OH-terminated amorphous Ta2O5 (4.7 OH nm⁻²), reaction O-[C3H9Si]* + Ru(EtCp)2 → O-Ru(EtCp)* + [C3H9Si]EtCp (Ru(EtCp)2 = bis(ethylcyclopentadienyl)ruthenium) at a full inhibitor layer of (dimethylamino)trimethylsilane (bound by SiMe3(NMe2) + H* → SiC3H9* + C2H7N; 3.9 per nm²), surface cell area 1.27 nm², p = 10 Pa / transition-state theory on r2SCAN+rVV10 (remark: not checked against measurements; crowded by its periodic images; from a constrained structure, not a true saddle; one patch of a glass that a learned potential made; the final products' energy is unknown; the slab has a lower form; with estimated vibrations) / log10 of the net rate per site in s⁻¹ at 150 °C, ignoring competing reactions -71.0 / log10 of the net rate per site in s⁻¹ at 250 °C, ignoring competing reactions -57.9 / log10 of the net rate per site in s⁻¹ at 350 °C, ignoring competing reactions -49.0
amorphous SiO2 with 4.1 OH per nm², reaction O-H* + MoO2Cl2 → O-MoO2Cl* + HCl at a full inhibitor layer of ethanol (bound by EtOH + OH* → C2H5O* + H2O; 3.4 per nm²), 1.45 nm² cell, gas at 10 Pa / transition-state theory on ωB97M-V//r2SCAN+rVV10 (remark: not checked against measurements; one patch of a glass that a learned potential made; the slab has a lower form; with estimated vibrations) / log10 of the net rate per site in s⁻¹ at 250 °C, ignoring competing reactions -7.0 / log10 of the net rate per site in s⁻¹ at 400 °C, ignoring competing reactions -5.7 / log10 of the net rate per site in s⁻¹ at 550 °C, ignoring competing reactions -4.8
bare copper(111), reaction HexSH → SH* + C6H13* (HexSH = hexanethiol), surface cell area 0.88 nm², p = 10 Pa / transition-state theory on r2SCAN+rVV10 (remark: this method missed its lab check on sticking probabilities; crowded by its periodic images; the product can fall back, so it assumes a further step that takes 1 s; with estimated vibrations) / log10 of the net rate per site in s⁻¹ at 150 °C, ignoring competing reactions 2.1 / log10 of the net rate per site in s⁻¹ at 250 °C, ignoring competing reactions 0.7 / log10 of the net rate per site in s⁻¹ at 350 °C, ignoring competing reactions -1.7 / log10 of the net rate per site in s⁻¹ at 450 °C, ignoring competing reactions -3.4
OH-terminated amorphous Al2O3 (7.2 OH nm⁻²), reaction OH* + OctSH → C8H17S* + H2O (OctSH = 1-octanethiol), surface cell area 2.22 nm², p = 10 Pa / transition-state theory on r2SCAN+rVV10 (remark: this method missed its lab check on sticking probabilities; a lower path may exist; one patch of a glass that a learned potential made; the slab has a lower form) / log10 of the net rate per site in s⁻¹ at 150 °C, ignoring competing reactions -1.2 / log10 of the net rate per site in s⁻¹ at 250 °C, ignoring competing reactions -1.5 / log10 of the net rate per site in s⁻¹ at 350 °C, ignoring competing reactions -1.8 / log10 of the net rate per site in s⁻¹ at 450 °C, ignoring competing reactions -2.0
a-Si3N4 with an areal density of 4.3 per nm² for NH2 and 4.3 per nm² for NH, reaction [C2H3O2]* + WF6 → F* + [C2H3O2]WF5 at a full inhibitor layer of acetic acid (bound by AcOH + NH2* → C2H3O2* + NH3; 4.3 per nm²), surface cell area 1.16 nm², p = 10 Pa / transition-state theory on optB88-vdW//r2SCAN+rVV10 (remark: not checked against measurements; a higher saddle may lie on the way; from a constrained structure, not a true saddle; its edge-sharing tetrahedra may be unusually reactive; one patch of a glass that a learned potential made; the by-product is still bonded; the slab has a lower form; with estimated vibrations) / log10 of the net rate per site in s⁻¹ at 250 °C, ignoring competing reactions -8.8 / log10 of the net rate per site in s⁻¹ at 400 °C, ignoring competing reactions -6.9 / log10 of the net rate per site in s⁻¹ at 550 °C, ignoring competing reactions -5.7
OH-terminated amorphous InGaZnO4 (6.9 OH nm⁻²), reaction Hf(NMe2)4 → Hf(NMe2)3* + NMe2* (Hf(NMe2)4 = tetrakis(dimethylamido)hafnium), surface cell area 1.16 nm², p = 10 Pa / transition-state theory on HSE06-D3(BJ)//r2SCAN+rVV10 (remark: r2SCAN+rVV10 missed its lab check on sticking probabilities; a lower, reacted state exists; crowded by its periodic images; one patch of a glass that a learned potential made; the product can fall back, so it assumes a further step that takes 1 s; the saddle may be that of another motion; the slab has a lower form; with estimated vibrations) / log10 of the net rate per site in s⁻¹ at 150 °C, ignoring competing reactions -11.3 / log10 of the net rate per site in s⁻¹ at 250 °C, ignoring competing reactions -9.2 / log10 of the net rate per site in s⁻¹ at 350 °C, ignoring competing reactions -7.8 / log10 of the net rate per site in s⁻¹ at 450 °C, ignoring competing reactions -7.5
OH-terminated amorphous HfO2 (6.7 OH nm⁻²), reaction O-H* + HfCp2Cl2 → O-Hf(C5H5)Cl2* + CpH (HfCp2Cl2 = dichlorobis(cyclopentadienyl)hafnium) at a full inhibitor layer of acetic acid (bound by AcOH + OH* → C2H3O2* + H2O; 6.7 per nm²), less one molecule per cell,, surface cell area 1.19 nm², p = 10 Pa / transition-state theory on optB88-vdW//r2SCAN+rVV10 (remark: not checked against measurements; a surface atom is drawn up, over an unknown barrier; from a constrained structure, not a true saddle; one patch of a glass that a learned potential made; the true top may be higher; with estimated vibrations) / log10 of the net rate per site in s⁻¹ at 150 °C, ignoring competing reactions -9.3 / log10 of the net rate per site in s⁻¹ at 250 °C, ignoring competing reactions -7.9 / log10 of the net rate per site in s⁻¹ at 350 °C, ignoring competing reactions -7.0
bare tungsten(110), reaction Mo(CO)6 → Mo(CO)5* + CO* at a full inhibitor layer of trimethylamine (bound by NMe3 → C3H8N* + ½ H2; 3.4 per nm²), less one molecule per cell,, surface cell area 1.48 nm², p = 10 Pa / transition-state theory on r2SCAN+rVV10 (remark: not checked against measurements; an upper limit; the inhibitors move aside, over an unknown barrier; with estimated vibrations) / log10 of the net rate per site in s⁻¹ at 150 °C, ignoring competing reactions 4.2 / log10 of the net rate per site in s⁻¹ at 250 °C, ignoring competing reactions 4.2 / log10 of the net rate per site in s⁻¹ at 350 °C, ignoring competing reactions 4.1
bare ruthenium(0001), reaction Hf(NMe2)4 → C8H23HfN4* + H* (by C-H scission; Hf(NMe2)4 = tetrakis(dimethylamido)hafnium) at a full inhibitor layer of acetic acid (bound by AcOH → C2H3O2* + ½ H2; 7.6 per nm²), less one molecule per cell,, surface cell area 1.57 nm², p = 10 Pa / transition-state theory on r2SCAN+rVV10 (remark: not checked against measurements; a product has no bond to the surface, and might desorb; an unconfirmed saddle; assumes that the H is carried off; with estimated vibrations) / log10 of the net rate per site in s⁻¹ at 150 °C, ignoring competing reactions -8.7 / log10 of the net rate per site in s⁻¹ at 250 °C, ignoring competing reactions -8.3 / log10 of the net rate per site in s⁻¹ at 350 °C, ignoring competing reactions -8.0
bare Mo(110), reaction SiH2(NEt2)2 → SiH(NEt2)2* + H* (SiH2(NEt2)2 = bis(diethylamino)silane) at a full inhibitor layer of (dimethylamino)trimethylsilane (bound by SiMe3(NMe2) → SiC5H14N* + ½ H2; 2.0 per nm²), less one molecule per cell,, 1.54 nm² cell, gas at 10 Pa / transition-state theory on r2SCAN+rVV10 (remark: not checked against measurements; assumes that the H is carried off; with estimated vibrations) / log10 of the net rate per site in s⁻¹ at 150 °C, ignoring competing reactions 4.3 / log10 of the net rate per site in s⁻¹ at 250 °C, ignoring competing reactions 4.2 / log10 of the net rate per site in s⁻¹ at 350 °C, ignoring competing reactions 4.2
amorphous TiO2 with 4.1 OH per nm², carrying the product of O-H* + MoF6 → O-MoF5* + HF (with that O pulled off the surface in the product's settled form), reaction MoOF5* + H2 → MoHF5(OH)*, surface cell area 1.46 nm², p = 10 Pa / transition-state theory on r2SCAN+rVV10 (remark: not checked against measurements; one patch of a glass that a learned potential made; the precursor's own reaction is doubtful; the product can fall back, so it assumes a further step that takes 1 s; the reference surface relaxed to a lower form; with estimated vibrations) / log10 of the net rate per site in s⁻¹ at 150 °C, ignoring competing reactions -23.1 / log10 of the net rate per site in s⁻¹ at 250 °C, ignoring competing reactions -20.7 / log10 of the net rate per site in s⁻¹ at 350 °C, ignoring competing reactions -19.2 / log10 of the net rate per site in s⁻¹ at 450 °C, ignoring competing reactions -18.1